As monovacancy near the interface of HfO2-capped, In-terminated InAs(001), at 8.1 Å into InAs off interface 1, the cation-terminated InAs (001) upper face bordering HfO2, with bonds to 4 In
functional: HSE06
remark: one site in one model; one charge is only metastable; includes a wider rearrangement of the stack; not converged with the cell's size; this method missed its lab check; includes rebonding
vertical transition level relative to the valence band maximum of InAs, q = -2 → -3: 1.41 eV
reorganisation energy released in charge state -3 after vertical charge transition from -2: 0.41 eV
vertical transition level relative to the valence band maximum of InAs, q = -3 → -2: 0.65 eV
reorganisation energy released in charge state -2 after vertical charge transition from -3: 0.35 eV
ΔQ = (Σ mi ΔR_i²)^½ between charge states -2 and -3: 18.9 amu^½ Å